compound, symmetry, case, method, remark, result
cassiterite (tin(IV) oxide), -, "Co substituting for Sn (Co(Sn)), charge -1, spin 2, about D2h symmetry, nucleus: Sn with 6 O at 2.04 to 2.09 Å, 3.15 Å from the atom with the most spin, mean of 2 alike", r²SCAN on HSE06 geometries, the isotropic part lacks core polarization, ¹¹⁹Sn isotropic hyperfine parameter 55.5 MHz; ¹¹⁹Sn dipolar hyperfine coupling T (A∥ = a_iso + 2T) 0.53 MHz
Al1 Mo3, Pm-3n, Os substituting for Mo (Os(Mo)), RPBE on r²SCAN geometries, not checked against measurements, heat of solution of osmium (references: bulk Os and bulk Mo) 0.25 eV
cubic Y2O3, Ia-3, "interstitial O next to interstitial O, charge +1, spin 1/2, about C1 symmetry, nucleus: O with 1 O at 1.32 Å and 3 Y at 2.33 to 2.64 Å, 1.32 Å from the atom with the most spin", r²SCAN on HSE06 geometries, in a test radical the isotropic part was over 25% off the all-electron value, ¹⁷O Fermi contact term -44.0 MHz; uniaxial hyperfine constant b of the oxygen-17 nucleus (A∥ = a + 2b) -61.3 MHz
TaC, Fm-3m, "Y migration by the vacancy mechanism, on Ta's site, paired with a vacancy of Ta", PBEsol on r²SCAN geometries, the same calculation in r2SCAN missed its lab check, diffusion activation energy at constant vacancy concentration 5.69 eV
amorphous SiO2 surface with F at an areal density of 4.1 atoms/nm², -, "Mo atom (in C8H24MoN4; bonded to 4 N, and to 2 O of the surface) of reacted Mo(NMe2)4 (inserted into a surface Si-O bond), coverage = 0.69/nm2", r²SCAN ΔSCF on r²SCAN+rVV10 geometries, "its lab check passed, but had no case like this; one small patch, and a learned potential made the glass; the surface is metastable, as it has a lower form; its calibration, in a metal, may not carry over; other products may be lower; less sure for a transition metal in a compound", "Mo 3d5/2 BE (vs. E_vac of the adsorbate-free surface, one-point calibration to experiment) 234.12 eV"
interstitial Ag atom in amorphous SiOC with 9% C and no H, -, "charge state +1, EF at midgap, averaged over the lowest-energy site of each cell", PBEsol on r²SCAN geometries, not checked against measurements; the glass is a bond-switching model, E_sol vs. bulk Ag 2.03 eV; solution energy (atomic Ag reference) -1.05 eV
Al2O3 on the As-terminated (001) face of In0.5Ga0.5As, -, O atom (bonded to 1 H at 0.96 Å and 2 Al at 1.76 to 1.98 Å; bonded to the added H; 1.3 Å into the amorphous Al2O3 from the interface) at interstitial H (charge +1; 0.3 Å into the amorphous Al2O3 from the interface) in a stack, PBEsol ΔSCF on HSE06 geometries, atoms' shifts narrowly missed their lab check; one small model of the interface; the alloy is an ordered stand-in; includes a wider rearrangement of the stack, "ΔEB(O 1s) referenced to the average line position inside the a-Al2O3 layer without the defect 1.15 eV; O 1s core-level shift in the initial-state approximation, relative to the average for atoms inside the amorphous Al2O3 in the absence of the defect 1.25 eV; final-state contribution to the O 1s core-level shift relative to the mean line inside defect-free amorphous Al2O3 -0.10 eV"
the reaction Ni(iPr-amd)* → Ni(CH3CH(CH2)NC(CH3)NCH(CH3)CH3)* + H* on Ni/Si-terminated NiSi(010) (axes b < a < c), -, "iPr-amd: N,N'-diisopropylacetamidinate", harmonic transition-state theory on rev-vdW-DF2, "this method missed its lab check on barriers; the barrier may be too low, as DFT didn't follow the whole path", "log10(k1/s⁻¹), forward step, T = 200 °C 0.1; log10(k1/s⁻¹), forward step, T = 300 °C 2.1; log10(k1/s⁻¹), forward step, T = 400 °C 3.6; log10 of the backward rate constant in site⁻¹ s⁻¹ at 300 °C and unit coverages -2.7"
α-aluminum(III) oxide, -, "complex formed by Mg substituting for Al and Hf substituting for Al (Mg(Al)–Hf(Al)), most stable configuration of each charge state", HSE, not checked against measurements, "relaxation volume of the defect with charge +1, electron chemical potential at the VBM 15.3 Å³; relaxation volume ΔV_rel of the +1 charge state, Fermi energy at the conduction band edge 23.5 Å³"
clean tantalum (110) surface, -, "ordered monolayer of the thiol C12H23F3S (R-SH → RS* + ½ H2, R = 12,12,12-trifluorododecyl)", optB88-vdW on rev-vdW-DF2 geometries, "not checked against measurements; a small difference, which magnifies errors", reaction energy per additional molecule as coverage goes from 3.26 to 3.72 nm⁻² (negative if favourable) -3.2 eV; reaction energy per additional molecule as coverage goes from 3.72 to 4.35 nm⁻² (negative if favourable) -3.8 eV
"hydroxylated (0001) surface of wurtzite-type ZnO, bearing 5.6 bridging OH groups per square nanometre", -, "reaction OH* + H2S → SH* + H2O (surface group's replacement), 1.08 nm² surface cell", RPBE//r²SCAN+rVV10, not checked against measurements; a barrierless path may exist; a higher saddle may lie on the way; the polar slab has an unscreened field; the product isn't quite the equation's; the saddle covers only a later part of the step, activation energy from the start of the reaction path 0.40 eV; ETS − E(separated reactants) -0.79 eV
H3PO4-induced splitting of Ge(SiH3)3-OH (SiGe model cluster) at its Ge–O bond under aqueous conditions, -, "reactants plus 3 explicit H2O, etchant conc. 1 M, direct non-adduct route", ωB97M-V/SMD//B3LYP-D4, this method missed its lab check, "Gibbs free energy of the reactant complex relative to the separated reactants at 25 °C 15.0 kJ/mol; Gibbs free energy of the transition state (Ge–O formation, Ge–O cleavage and 2 H transfers) relative to the separated reactants at 25 °C 50.3 kJ/mol; relative Gibbs energy of the post-reaction complex (25 °C, separated reactants as zero) -2.7 kJ/mol"
"terbium-doped Hf0.5Zr0.5O2, monoclinic P21/c polymorph, 12.5% cation-site substitution, 3.12% of O sites vacant as compensation", -, "no applied stress, one SQS realization with cell contents Hf14Zr14Tb4O62", HSE06 on r²SCAN+rVV10 geometries, not checked against measurements; 4f levels left out, calculated VBM–CBM gap (counting any defect levels) 5.18 eV
short-circuited Mo(110)/wurtzite Al0.67Sc0.33N(0001)/Mo(110) capacitor, -, "8 cation planes thick, ordered alloy with zigzag chains of the rarer cation, bcc Mo strained to fit the film, abrupt single-domain model, with Ta in place of the metal of the electrode's first plane at its top interface, polarized away from the top interface, at the interface that the polarization points away from", r²SCAN+rVV10, not checked against measurements, surface density of contacts between the film's Sc and the electrode's Ta 18.1 per nm²; minimum distance between Sc in the film and Ta in the electrode 2.80 Å; mean contact distance d(Sc_film–Ta_electrode) 3.40 Å
"near-interface V_O, monoclinic ZrO2(001) on amorphous SiO2", -, "distance to interface 2 = 3.5 Å, in a-SiO2, Si coordination number 2", TASK, one site in one model; a nearby site is lower; a lower state of another sort isn't counted; includes a wider rearrangement of the stack; the same calculation in HSE06 missed its lab check, effective correlation energy U_eff at charge state +1 -1.80 eV
cyclo-CCCH2CH2CCCH2CH adsorbed on Ir(100), -, -, rev-vdW-DF2, -, net adsorbate charge (Bader partitioning of the electron density) -0.63 e; adsorption-induced work function shift Δφ for a surface area of 1.19 nm² per adsorbate -0.95 eV; maximum harmonic vibrational wavenumber of the adsorbate 3044 cm^-1
an extra Y atom in amorphous Si2N2O, -, "charge +3, mean over cells' lowest sites", r²SCAN, this method missed its lab check; a learned potential made the glass; the guest binds to a flaw of the glass in some cells, nearest-neighbour distance from Y 2.10 Å
Zr, P63/mmc, dissolved Mn, r²SCAN, this method missed its lab check on differences between solutes, "equilibrium activation energy for diffusion by the vacancy mechanism, relative to its most stable site 3.27 eV"
"Si_C near the interface of SiO2 on polar 4H-SiC faces, structure model 3", -, "SiO2/4H-SiC(000-1) (C face) interface 2, site in the 4H-SiC 0.5 Å from the interface, 4 Si neighbours", HISS, one site in one model; includes a wider rearrangement of the stack; not converged with the cell's size; the same calculation in HSE06 missed its lab check, +2/+1 CTL referenced to the 4H-SiC VBM 0.15 eV; +1/0 CTL referenced to the 4H-SiC VBM 0.80 eV
(110)-oriented silicon with hydrogen surface termination outside the reaction site, -, "band of the rock of SiH2 bonded to Ge and Si (mixed with the rock of SiH3 bonded to Si; one mode per cell) at the reacting site after the step Si2H6(g) → Si2H5* + H* (at two bonded surface atoms (bare Si and bare Ge)), cell area 1.3 nm²", rev-vdW-DF2, "not checked against measurements; the product may have lower forms; less sure, as it couples to atoms that were held", IR band intensity per simulation cell (electric field along the surface normal) 0.5 km/mol
[La(C4H5O6)(H2O)7]2+ (solvent: water), -, "square antiprismatic, singlet, ligand bound by 1 carboxyl O, protonated at alcohol O ×2 and carboxyl O; ligand, in any protonation state: L-tartrate", ωB97M-V/SMD//B3LYP-D4 with no outer waters, -, ε_HOMO -10.324 eV; lowest unoccupied MO energy (orbital may be spatially diffuse) 0.320 eV; Gibbs energy of solvation in a continuum solvent -984.3 kJ/mol; dipole moment in the center-of-mass frame 14.88 D
SiClOCH3 adsorbed on Si-terminated HfSi(210) (axes b < c < a), -, -, RPBE//rev-vdW-DF2, the same calculation in rev-vdW-DF2 missed its lab check, "formation energy with gas-phase CH4, H2O, SiH4, HCl and H2 molecules as reference -0.33 eV"
"bare WC(0001), ending in W", -, "ordered monolayer of the thiol C12H26S (R-SH → RS* + ½ H2, R = dodecyl)", r²SCAN+rVV10 on rev-vdW-DF2 geometries, "not checked against measurements; a small difference, which magnifies errors", reaction energy per additional molecule as coverage goes from 3.90 to 4.55 nm⁻² (negative if favourable) -3.1 eV; reaction energy per additional molecule as coverage goes from 4.55 to 5.47 nm⁻² (negative if favourable) -1.3 eV
a-InGaZnO (In:Ga:Zn = 1:1:2), -, "Zn atom (bonded to 4 O at 1.88 to 2.12 Å), no defects, quench #7", r²SCAN with semicore states, such values missed their lab check; a learned potential made the glass, nuclear quadrupole coupling constant C_Q of ⁶⁷Zn 25.5 MHz